Computed values

Q: What does optB86b-vdW give for ZnB2SiO6 (space group #148)?
A: The volume is 8.4 Å³ per atom.

Task: estimate the r2SCAN result for rhombohedral In$_3$Mg$_2$ (space group #166).
Answer: volume 23.8 Å³ per atom